| Compound | Symmetry | Method | Remark | Energy of mixing from CsPbI3 and CsPbCl3 in the Pnma structure [meV/atom] |
|---|---|---|---|---|
| Cs4Pb4I7Cl5 | Pm | TM | doubtful: it includes the strain energy of another functional's geometry | 33.22 |